DFT results

| crystal | symmetry | case | theory | remark | isotropic component of the germanium-73 hyperfine tensor [MHz] | b(⁷³Ge) (hyperfine tensor with A∥ = a + 2b) [MHz] |
|---|---|---|---|---|---|---|
| zinc-blende GeSi | F-43m | Mn_Si defect, an ordered alloy, charge +1, spin 1, about Td symmetry, nucleus: Ge with 4 Si at 2.40 to 2.41 Å, 6.07 Å from the atom with the most spin, mean of 12 alike | PBEsol on HSE06 geometries | may be spin-contaminated; the isotropic part lacks core polarization | -0.11 | 0.42 |